Simulation summary

compound & space group & case & theory & remark & calculated band gap [eV] & lab value \\
\hline
Ba2IrZnO6 & Fm-3m & -2% biaxial strain in the (001) plane & DFT-HSE06 & not the ground state & 1.43 & - \\
AcCuTeO₆ & P312 & strained +2.4% in shear between [112̄0] and [0001] & PBEsol0 & - & 3.19 & - \\
ε-Cu₃Sn & Pmmn & - & DFT (LDA) & - & 0.00 & Cu3Sn (phase not stated): band gap = 0 eV (a metal, no gap) \\
NaBi₂TaO₆ & R3 & under biaxial strain of +1.5% in the (101̄0) plane & r2SCAN+D3(BJ)-ATM & - & 3.49 & - \\